Simulation summary

Calculations on the point defect Re(Si) in 1T-SiTe2 [P-3m1] (1 of 9 replaced) with rev-vdW-DF2 (remark: doubtful: it relaxed to a cell whose proportions differ from the given one's by over 8%) yield a density of states within about 0.4 eV of the Fermi level of 0.560 states/eV per atom.
Calculations on the point defect Ta(Mo)[0] (site 3 of 3) in Mo6WTa [P4/mmm] (32-atom supercell) with DFT (PBEsol) yield a density of states within about 0.4 eV of the Fermi level of 0.483 states/eV per atom.
With vdW-DF-C09, we obtain for Ga9Sr5 [R-3m] a density of states within about 0.4 eV of the Fermi level of 0.407 states/eV per atom.
Calculations on the (100) AgSrBa2 surface [Pnma] (12.7-Å-thick slab) with r2SCAN meta-GGA yield a work function of 2.40 eV.
With r2SCAN+rVV10, we obtain for the (100) surface of VWMoGe6 [Fmm2] (4.6 Å film) (remark: doubtful: it includes the strain energy of another functional's geometry) a surface energy of 1.81 J/m².
With HSE06 hybrid DFT, we obtain for the (0001) Mo4W3Nb2 surface [P-3m1] (16.6-Å-thick slab) a work function of 4.07 eV.
With vdW-DF2, we obtain for the (10-10) Al6Au3Sr2 surface [P-62m] (20.6-Å-thick slab) (remark: doubtful: it includes the strain energy of another functional's geometry) a surface energy of 1.11 J/m².
With DFT (PBEsol), we obtain for Bi10NbTiLa6 [P-31m] a formation energy of -0.79 eV per atom.
Calculations on the (0001) GaMg2 surface [P6_3/mmc] (21.6-Å-thick slab) with HSE06 hybrid DFT yield a calculated band gap of 0.00 eV.
With r2SCAN meta-GGA, we obtain for ScZrRu2 [Fm-3m] a volume of 16.8 Å³ per atom.
Calculations on the (001) Zr2HfSc surface [Pnma] (6.4-Å-thick slab) with HSE06 hybrid DFT yield a calculated band gap of 0.00 eV.
With DFT (PBEsol), we obtain for the (100) surface of Sr2Pd2Al [Fdd2] (7.7 Å film) a calculated band gap of 0.00 eV.